Within HSE06 on r²SCAN+rVV10 geometries, aluminum- and gadolinium-doped Pca2_1 HfO₂ with the two dopants on 6.25% and 6.25% of the cation sites respectively and 3.12% of the O sites vacant for charge compensation (fully relaxed, one Hf₂₈Al₂Gd₂O₆₂ SQS, lowest unconstrained polarization switching pathway found for 32 f.u.) (remark: the polar phase is strongly distorted; the saddle is unconfirmed; 4f levels left out) is found to have a computed bandgap energy (at the transition state) of 5.35 eV.